DFT results

PET-OMAD-S (machine-learned potential) gives GaAlBN₃ [P3m1] a softest optical mode frequency at q = 0 (negative if unstable) of 147.8 cm-1.